DFT results

With r²SCAN, we obtain for Pd6In2B (P4/mmm) an interband ε2 (3 eV) of 8.3 and an interband ε2 (5 eV) of 6.5.
Calculations on Sr5Ag2N (No. 69) with r²SCAN+rVV10 yield an interband ε2 (3 eV) of 6.0 and an interband ε2 (5 eV) of 2.3.
With r²SCAN, we obtain for LaPdO3 (No. 167) an interband ε2 (3 eV) of 3.3 and an interband ε2 (5 eV) of 3.4.
With r²SCAN+rVV10, we obtain for Y8SiAs3Te4 (No. 166) an interband ε2 (0.5 eV) of 0.89, an interband ε2 (0.75 eV) of 0.81, an interband ε2 (1 eV) of 0.75, an interband ε2 (1.25 eV) of 3.4, an interband ε2 (1.5 eV) of 3.8 and an interband ε2 (2 eV) of 6.6.